First-principles data

## hydroxylated α-cristobalite SiO$_2$(101) (single silanols, 4.9 OH/nm²), band of the O-H stretch of hydrogen-bonded OH bonded to Si (the lower in wavenumber of 2 such; one mode per cell) at the reacting site after the step O-MoCl4* + H2O → O-MoCl3(OH)* + HCl (earlier: MoCl5 binds at O-H and loses Cl as HCl), 1.6 nm² cell
r2SCAN+rVV10 results
remark: such values missed their lab check in r2SCAN+rVV10; the product may have lower forms
harmonic wavenumber: 3582 cm-1
harmonic wavenumber with D in place of H: 2607 cm-1

## NH$_2$/NH-terminated β-Si$_3$N$_4$(0001) (6.0 NH$_2$ nm⁻², 6.0 NH nm⁻²), band of the symmetric N-H stretch of NH2 bonded to Hf (the lower in wavenumber of 2 such; one mode per cell) at the reacting site after the step N-HfCl2(NH2)* + NH3 → N-HfCl(NH2)2* + HCl (earlier: HfCl4 binds at N-H and loses Cl as HCl, then NH3 replaces the grafted group's Cl with NH2, releasing HCl), 1.5 nm² cell
r2SCAN+rVV10 results
remark: such values missed their lab check in r2SCAN+rVV10; the product may have lower forms
harmonic wavenumber: 3423 cm-1
anharmonic wavenumber (Morse estimate): 3264 cm-1
harmonic wavenumber with D in place of H: 2476 cm-1